First-principles data

the product complex of the gas-phase ligand exchange Ti(N(CH3)2)4 + Al(CH3)3 → Ti(N(CH3)2)3(CH3) + Al(N(CH3)2)(CH3)2, singlet by ωB97M-V//ωB97X-D3(BJ) (remark: not checked against measurements) => enthalpy minus the summed enthalpies of the isolated reactants, all at 298 K -117.4 kJ/mol
the reactant complex of the gas-phase reaction MoOF4 + Si(NH2)(OSiH3)3 → Mo(NHSi(OSiH3)3)(OH)F4, singlet; second reactant: a molecular model of an amino group on oxide; surface modeled: silicon oxynitride by PW6B95-D3(BJ)//ωB97X-D3(BJ) (remark: not checked against measurements) => enthalpy minus the summed enthalpies of the isolated reactants, all at 298 K -60.6 kJ/mol